Calculated properties

We ran DFT-HSE06 on trigonal CoAl₅(101̄0) surface (space group P3̄m1) (7.3 Å thin film) (remark: doubtful: it includes the strain energy of another functional's geometry) and found that its surface energy is 1.0 J/m2.
We ran DFT-r2SCAN on the (110) surface of VMnFeCo (space group F-43m) (4.0 Å film) (remark: doubtful) and found that its surface energy is 2.4 J/m2.